Crystal & System & Method & Remark & Ru 3d5/2 relative binding energy (substrate line set to zero) [eV] & Initial-state contribution to the Ru 3d5/2 core-level shift relative to the substrate peak [eV] & Ru 3d5/2 XPS shift due to final-state effects, measured from the substrate's own peak [eV] \\
\hline
pristine RuAl(110) & surface Ru atom (bonded to H, 6 Al and 4 Ru; level with the adsorbate-free surface's top heavy atom) beside intact adsorbed SiMe3(NMe2), coverage 1.00 × 10¹⁴ cm⁻² & r2SCAN ΔSCF on r2SCAN+rVV10 geometries & its lab check passed, but had no case like this & -0.07 & 0.04 & -0.11 \\